First-principles data

When a single Co adatom on Ru(1 ML, pseudomorphic)/Ta(110) is calculated with transition-state theory on r2SCAN+rVV10 (remark: not checked against measurements; it's partly embedded in the top layer; functionals disagree on its spin; the slab's magnetism may be an artefact; the clean slab's structure differs between functionals; the added element's arrangement is assumed; the prefactor is assumed, and may be tenfold off), the Γ_hop per path in the easiest direction at 25 °C is 540 s⁻¹, the Γ_hop per path in the easiest direction at 100 °C is 72000 s⁻¹, the Γ_hop per path in the easiest direction at 250 °C is 2e+07 s⁻¹ and the Γ_hop per path in the easiest direction at 400 °C is 4.9e+08 s⁻¹.
When a single Mn adatom on Ag(111) is calculated with transition-state theory on RPBE with r2SCAN+rVV10's prefactor (remark: the same calculation in r2SCAN+rVV10 missed its lab check on barriers; only a scale, as the barrier is under 3 kT), the Γ_hop per path in the easiest direction at 25 °C is 3.2e+11 s⁻¹, the Γ_hop per path in the easiest direction at 100 °C is 4.4e+11 s⁻¹, the Γ_hop per path in the easiest direction at 250 °C is 6.4e+11 s⁻¹ and the Γ_hop per path in the easiest direction at 400 °C is 7.8e+11 s⁻¹.
We ran transition-state theory on r2SCAN+rVV10 on one Ir adatom on strained Mo(110) (εxx = εyy = +3%) (remark: not checked against measurements) and found that its Γ_hop per path in the easiest direction at 25 °C is 0.16 s⁻¹, its Γ_hop per path in the easiest direction at 100 °C is 61 s⁻¹, its Γ_hop per path in the easiest direction at 250 °C is 53000 s⁻¹ and its Γ_hop per path in the easiest direction at 400 °C is 2.2e+06 s⁻¹.
We ran transition-state theory on PBEsol on a single Ru adatom on a 2-ML pseudomorphic Ag film on Ru(0001) (remark: not checked against measurements; the adatom is metastable, as it's lower once it enters or rearranges the surface; the added element's arrangement is assumed; the prefactor is assumed, and may be tenfold off; only a scale, as the barrier is under 3 kT) and found that its Γ_hop per path in the easiest direction at 25 °C is 7.9e+11 s⁻¹, its Γ_hop per path in the easiest direction at 100 °C is 1.5e+12 s⁻¹, its Γ_hop per path in the easiest direction at 250 °C is 3.4e+12 s⁻¹ and its Γ_hop per path in the easiest direction at 400 °C is 5.6e+12 s⁻¹.
We ran transition-state theory on r2SCAN+rVV10 with RPBE's prefactor on a single Cu adatom on Co(0001) with Ir in a quarter of its top layer (remark: not checked against measurements; the added element's arrangement is assumed; only a scale, as the barrier is under 3 kT) and found that its Γ_hop per path in the easiest direction at 250 °C is 1.4e+11 s⁻¹ and its Γ_hop per path in the easiest direction at 400 °C is 2.4e+11 s⁻¹.
When a single Ag adatom on TiN(111), with a full layer of O in the places of the next N is calculated with transition-state theory on rev-vdW-DF2 with r2SCAN+rVV10's prefactor (remark: the same calculation in r2SCAN+rVV10 missed its lab check on barriers; an idealized termination; only a scale, as the barrier is under 3 kT), the Γ_hop per path in the easiest direction at 25 °C is 1.5e+11 s⁻¹, the Γ_hop per path in the easiest direction at 100 °C is 2.3e+11 s⁻¹, the Γ_hop per path in the easiest direction at 250 °C is 3.6e+11 s⁻¹ and the Γ_hop per path in the easiest direction at 400 °C is 4.6e+11 s⁻¹.
When a single Si adatom on graphene is calculated with transition-state theory on r2SCAN+rVV10 (remark: this method missed its lab check on barriers; only a scale, as the barrier is under 3 kT), the Γ_hop per path in the easiest direction at 25 °C is 2e+12 s⁻¹, the Γ_hop per path in the easiest direction at 100 °C is 2.5e+12 s⁻¹, the Γ_hop per path in the easiest direction at 250 °C is 3.1e+12 s⁻¹ and the Γ_hop per path in the easiest direction at 400 °C is 3.6e+12 s⁻¹.
We ran transition-state theory on PBEsol with r2SCAN+rVV10's prefactor on one Mo adatom on strained W(110) (εxx = εyy = +3%) (remark: not checked against measurements) and found that its Γ_hop per path in the easiest direction at 25 °C is 0.0053 s⁻¹, its Γ_hop per path in the easiest direction at 100 °C is 4.4 s⁻¹, its Γ_hop per path in the easiest direction at 250 °C is 9600 s⁻¹ and its Γ_hop per path in the easiest direction at 400 °C is 670000 s⁻¹.